Sn2CdBi2 [I4/mmm] was studied in vdW-DF3-opt1, where its theoretical bandgap equals 0.00 eV.
ordered LaMo0.5W0.5N3 [R3] (using the Lu2MoWN6 cell parameters) was studied in DD-r2SCANH, where its theoretical bandgap equals 1.54 eV.
NbNO2F6 [C2/m] (using the VNO2F6 cell parameters) was studied in DD-RSH-CAM, where its theoretical bandgap equals 9.98 eV.
Rb2K2AuBr2Cl [P2/m] (+2.4% biaxial strain in the (001) plane) was studied in hybrid DFT (HSE06), where its theoretical bandgap equals 3.76 eV.
TiNiGe [P-62m] ((10-10)-plane biaxial strain: +1.6%) was studied in DFT (r2SCAN), where its theoretical bandgap equals 0.00 eV.
Within hybrid DFT (HSE06), AlTeS [P21/c] is found to have a theoretical bandgap of 0.00 eV.
HfNb3O8 [R-3m] ((0001)-plane biaxial strain: +1%) was studied in hybrid DFT (HSE06), where its theoretical bandgap equals 0.00 eV.
BaSrPbF6 [Imm2] (+2% strain applied along the [100] axis) was studied in hybrid DFT (HSE06), where its theoretical bandgap equals 6.36 eV.
ordered RbAlSe1.5S0.5 [P1] was studied in DFT-PBEsol, where its theoretical bandgap equals 2.71 eV.
Within hybrid DFT (HSE06), NbAgGe2 [P4/nmm] is found to have a theoretical bandgap of 0.00 eV.
wurtzite MgSe was studied in GLLB-SC, where its theoretical bandgap equals 5.00 eV. Experimentally, MgSe (zincblende, F-43m) has a band gap of 4.0 eV.
ordered WSe0.75Te1.25 [Cm] was studied in hybrid DFT (HSE06), where its theoretical bandgap equals 1.24 eV.
Rb2CuCrCl6 [P-3m1] (spins up-up-down) was studied in mBEEF (remark: doubtful: the run may have ended in a false, metastable or unconverged electronic or spin state), where its theoretical bandgap equals 0.72 eV.
AgFeSnSe4 [Imma] was studied in hybrid DFT (HSE06) (remark: doubtful), where its theoretical bandgap equals 0.34 eV.
Cr4Zn2CP [P-3m1] was studied in MVS, where its theoretical bandgap equals 0.00 eV.
TiCuAgF8 [P3m1] was studied in HSEsol, where its theoretical bandgap equals 0.00 eV.